Calculated properties

scalar-relativistic CCSD(T) predicts that an isolated neutral N–Fe atom pair (lowest electronic state found, relative to the separate atoms) (remark: not checked against measurements) has an interaction energy at a separation of 0.125 Å of 8954.9 eV, an interaction energy at a separation of 0.15 Å of 6510.3 eV, an interaction energy at a separation of 0.2 Å of 3713.7 eV, an interaction energy at a separation of 0.25 Å of 2286.8 eV, an interaction energy at a separation of 0.3 Å of 1504.0 eV and an interaction energy at a separation of 0.35 Å of 1043.3 eV.
RPBE//r2SCAN+rVV10 gives the etch step (*O)3Si(OH) + COF2(g) → (*O)3SiF + COF(OH)(g) (COF2 replacing OH) on OH-covered SiO2 (101) surface (α-cristobalite model) with 4.9 (Si-O)3Si-OH groups per nm² (1.63 nm² cell) (remark: not checked against measurements) an E_ads before reaction (negative = bound) of -0.01 eV, an energy of reaction between the separated reactants and the separated products of -0.78 eV, a reaction energy to the adsorbed products, referenced to the separated reactants, excluding desorption of -0.96 eV and a reaction energy of the product desorption step of 0.18 eV.
DFT (r2SCAN) predicts that Li-Ga codoped zincblende ZnO with 4.17% and 4.17% of the cations replaced, respectively (stress-free, one quasi-random Zn44Li2Ga2O48 cell) (remark: the same calculation in HSE06 missed its lab check) has a calculated band-gap energy (counting any defect levels) of 1.10 eV.
r2SCAN+rVV10 predicts that phenol adsorbed on bare Mo(110) (coverage 0.89 per nm², intact) has a shortest bond from adsorbate C to surface Mo of 2.20 Å, a shortest bond from adsorbate O to surface Mo of 2.40 Å, a largest C-C bond length change upon adsorption of 0.074 Å, a largest adsorption-induced change in C-O bond length of 0.039 Å and a largest adsorption-induced change in C-H bond length of 0.021 Å.
r2SCAN with HSE06 band edges gives Cr on Si's site in beta-Si3N4 (P63/m) (remark: such peaks were too low in GaN; this method missed its lab check on levels) a PL peak position for radiative hole capture by the -1 charge state of 2.19 eV.
DFT (r2SCAN) predicts that an additional O atom in a-Al60Ti40 (in one cell, at the highest saddle of the easiest endless path, with nearby atoms Al 1.83, Al 1.86, Ti 1.96, Ti 2.47 Å away) (remark: a learned potential made the glass) has a QTAIM charge on O of -1.66 e, an estimated partial volume per O atom of 7.3 Å³, a change in the cell's magnetic moment on adding O of 1.72 μB and a max. displacement u_max of the host atoms (reached by Al) of 0.56 Å.
ωB97M-V//ωB97X-D3(BJ) gives gaseous SrS (name: strontium monosulfide) a S 3p contribution to the orbital from which the electron is removed in vertical ionisation of 93 %, an ionized-orbital character not attributable to occupied free-atom shells (vertical ionization) of 7 % and a √⟨r²⟩ of the orbital emptied upon vertical ionization of 1.5 Å.
RPBE at r2SCAN's lattice predicts that a nitrogen interstitial defect in zinc monoxide (ZnO) (charge +1, Cs symmetry) has a length of the defect's N-O bond of 1.268 Å.